Mn substituting for Al at the Σ5 (310)[001] symmetric tilt grain boundary in θ-CuAl2, substituting on the most compressed Al site, one solute atom per 0.91 nm² by r2SCAN (remark: not checked against measurements) -> segregation energy from a substitutional site in bulk CuAl2 (negative if bound) 0.08 eV